First-principles data

Ga3PAsSb (Cmc21)
functional: hybrid DFT (HSE06)
volume: 23.9 Å3/atom

Ba$_{2}$Nb$_{5}$O$_{9}$ (P4/mmm), Ba-site La (LaBa), substitution level 1/4
functional: DFT-PBEsol
substitution energy E$_{sub}$: 0.47 eV

Ni$_{3}$Sn (Pmmn)
functional: MACE-MPA-0 (machine-learned potential)
E$_{form}$: -0.17 eV atom⁻¹
experimental value: Ni3Sn (P63/mmc): formation enthalpy -97.3 kJ/mol, or -0.252 eV/atom (298 K)

SrPdTe (I41md), (110) surface, 4.7 Å film
functional: hybrid DFT (HSE06)
calculated E$_{g}$ (direct): 1.130 eV

GeAs$_{2}$ (C2/m)
functional: DFT (r2SCAN)
density of states within about 0.4 eV of the Fermi energy: 0.406 states/eV per atom
ΔE$_{mix}$ vs. R$\bar{3}$m Ge and R$\bar{3}$m As: -35.83 meV/atom

Co$_{2}$PdSi$_{2}$ (P4/mbm), (100) surface plane, slab thickness = 6.6 Å
functional: DFT (r2SCAN)
calculated electronic band gap: 0.00 eV

Sc4Al3N7 (Cm), neutral Al vacancy (site 1 of 3), 42-atom cell
functional: DFT-PBEsol
remark: doubtful
net spin magnetization integrated over the cell: 0.946 Bohr magnetons

Rh5NiS8 (I-4m2), neutral Rh vacancy (4-fold site), 28-atom cell, from the pure elements
functional: DFT (r2SCAN)
E$_{form}$: 1.45 eV

Pt$_{2}$Pd$_{2}$Sn (C2/m)
functional: DFT-PBEsol
remark: without LO-TO splitting
highest-frequency Γ mode without LO–TO splitting: 189 1/cm

CsSrBi (P4/nmm)
functional: SCAN+rVV10
m$_{h}$* (harmonic average over directions): 1.018 mₑ

WRu3 (I4/mmm), (100) surface, 3.8 Å film
functional: r2SCAN+SOC
electron work function: 4.60 eV

ZrGaSe (P4/nmm), (100) surface plane, slab thickness = 3.7 Å
functional: DFT-PBEsol
specific surface energy: 0.93 J/m^2